Computed values

Formula, Symmetry, Functional, Width of hyperbolic range [eV], Mean interband ε2 from 800 to 2500 nm
Pt2AuZn5, I4/mmm, r2SCAN, 0.00, 36
Li6Tl3In, P21/m, r2SCAN, 0.00, 58
NdPt2Ge2, P4/nmm, r2SCAN, 0.00, 33
Li7Ge2, Cmmm, r2SCAN, 0.44, 11
Mo2Rh, I4/mmm, r2SCAN, 0.00, 54
SrPt3In2, P6/mmm, r2SCAN, 0.00, 34
CaMg8Al4, I4/mmm, r2SCAN, 0.00, 68
Sr2MgPt4As3, P-4m2, r2SCAN, 0.00, 22
Ag3In, C2/m, r2SCAN, 0.00, 22
Sr2Au5Al3, Ibam, r2SCAN, 0.00, 51
ordered Zr1.5Ti0.5Cu, P4mm, r2SCAN, 0.00, 44
Sr4MgIn, P4/mmm, r2SCAN, 0.00, 31
YPd2Zn2, P21/m, r2SCAN, 0.00, 36
SrY2Ag, P4mm, r2SCAN, 0.00, 28
MgRh3, I4/mmm, r2SCAN, 0.00, 66
Y3AgAl8, R3m, r2SCAN, 0.00, 48
Mg5Ga3, Fmmm, r2SCAN, 0.00, 53
ordered In0.4Ga0.4Al0.2, P4/mbm, r2SCAN, 0.00, 91
CaSc2Pd9, R-3m, r2SCAN, 0.00, 44
La2PtP, R-3m, r²SCAN+rVV10, 0.00, 8.3
Mg6AgSn, P4/mmm, r2SCAN, 0.00, 51
SrPd4Si2, P42/mnm, r2SCAN, 0.00, 36
Ba2NiPt6Si, R-3m, r2SCAN, 0.00, 27
SrLaZn4, P6/mmm, r2SCAN, 0.00, 31
Mg4PtZn3, P4/mmm, r2SCAN, 0.00, 68
Mg5Ag5Zn2, R-3m, r2SCAN, 0.00, 42
Li2MgHg3, P4/mmm, r2SCAN, 0.00, 30
Mg8Pd2Zn, C2/m, r2SCAN, 0.00, 50
Sr3Pd2Ag2Ge4, Immm, r2SCAN, 0.22, 21
Ba2Zn6Ge3, P-62m, r2SCAN, 0.16, 16
Sc2MgRh3, P-3m1, r2SCAN, 0.00, 41
Rh2In3, Immm, r2SCAN, 0.00, 22